Simulation summary

- alpha-GaN, V_Ga-Sn_Ga pair, charge -1, spin 1/2, about C1 symmetry, nucleus: Ga with 4 N at 1.92 to 1.95 Å, 1.93 Å from the atom with the most spin: PBEsol on HSE06 geometries (remark: the isotropic part lacks core polarization) isotropic ⁶⁹Ga hyperfine coupling a -74.9 MHz, axial ⁶⁹Ga hyperfine coupling b (A∥ = a + 2b) 2.88 MHz